Simulation summary

Br$_{3}$V (space group R-3), 2D sheet, 2-layer | optB88-vdW | cleaving energy: 0.37 J/m2